Simulation summary

| formula | symmetry | functional | largest site-resolved magnetic moment [Bohr magnetons] | saturation magnetization [T] | magnitude of the spin polarization at the Fermi level [%] | energy advantage of parallel spin alignment over the best alternative arrangement [meV per magnetic atom] |
|---|---|---|---|---|---|---|
| Ti3Co5 | Cmmm | r2SCAN | 1.93 | 0.59 | 54 | 38 |